* vitreous SnO2, one H2 molecule, at one cell's lowest site, centred 2.7 Å from the nearest atom of the undisturbed glass, closest contact H to O 2.45 Å, at rest: r2SCAN+rVV10 (remark: a learned potential made the glass; for the intact gas, which may also react with the glass) total Bader charge of the molecule 0.01 e, guest molecule bond length 0.750 angstrom, maximum host-atom displacement 0.04 angstrom, strain energy stored in the glass 0.01 eV
* vitreous GeS2, one HCl molecule, at one cell's bottleneck, in a ring of 12 Ge and 12 S atoms, centred 2.68 Å from the nearest atom of the undisturbed glass, closest contact H to S 2.26 Å, at the transition state: r2SCAN+rVV10 (remark: a learned potential made the glass; for the intact gas, which may also react with the glass; the top is approximate, as no saddle converged) total Bader charge of the molecule -0.04 e, guest molecule bond length 1.295 angstrom, maximum host-atom displacement 0.45 angstrom, strain energy stored in the glass 0.24 eV
* vitreous Sc2O3, one H2 molecule, at one cell's bottleneck, in a ring of 4 Sc and 4 O atoms, centred 1.4 Å from the nearest atom of the undisturbed glass, closest contact H to O 1.59 Å, at the transition state: r2SCAN+rVV10 (remark: a learned potential made the glass; bonds of the glass change; for the intact gas, which may also react with the glass; a lower path may be missing) total Bader charge of the molecule -0.07 e, guest molecule bond length 0.787 angstrom, maximum host-atom displacement 0.97 angstrom, strain energy stored in the glass 1.14 eV
* vitreous GeSe2, one H2O molecule, at one cell's bottleneck, in a ring of 10 Ge and 10 Se atoms, centred 2.46 Å from the nearest atom of the undisturbed glass, closest contact H to Se 2.33 Å, at the transition state: r2SCAN+rVV10 (remark: a learned potential made the glass; one of the path's saddles is unconfirmed, so the barrier may be too low) total Bader charge of the molecule -0.06 e, maximum bond length in the molecule 0.975 angstrom, maximum host-atom displacement 0.50 angstrom, strain energy stored in the glass 0.24 eV